amorphous In-Ga-Zn oxide (In:Ga:Zn = 1:4:1), Ga atom (neighbours O at 1.82, 1.82 and 1.91 Å; nearest metal Ga at 3.13 Å; 1.73 Å from the defect) with the most spin in its sphere at an O vacancy (charge +1; the missing O was bonded to 3 Ga; nearest metals Ga at 1.7 Å, Ga at 2.0 Å, Ga at 2.1 Å, Ga at 2.8 Å and Ga at 3.4 Å) by DFT (r2SCAN) (remark: not checked against measurements; a learned potential made the glass; this method's Ga and In couplings were 30 to 70% too small in two measured radicals; the isotropic part lacks core polarization; this form is never the stable one in HSE06) -> Fermi contact term of the ⁶⁹Ga nucleus 1987 MHz, smallest-magnitude principal component of the ⁶⁹Ga HFC tensor 1913 MHz, intermediate-magnitude principal component of the gallium-69 hyperfine interaction 1916 MHz, ⁶⁹Ga hyperfine coupling Azz (largest-magnitude principal value) 2132 MHz
amorphous Ga2O3, Ga atom (neighbours O at 1.84, 1.86, 1.93, 1.99 and 2.02 Å; nearest metal Ga at 2.80 Å; 3.08 Å from the defect) at interstitial H (charge 0; as unbonded H; nearest metals Ga at 2.4 Å, Ga at 2.7 Å, Ga at 2.8 Å, Ga at 2.9 Å and Ga at 3.0 Å) by LAK on r2SCAN geometries (remark: a learned potential made the glass; the isotropic part lacks core polarization; this form is never the stable one in HSE06) -> Fermi contact term of the ⁶⁹Ga nucleus -15.0 MHz, smallest-magnitude principal component of the ⁶⁹Ga HFC tensor -14.0 MHz, intermediate-magnitude principal component of the gallium-69 hyperfine interaction -15.4 MHz, ⁶⁹Ga hyperfine coupling Azz (largest-magnitude principal value) -15.5 MHz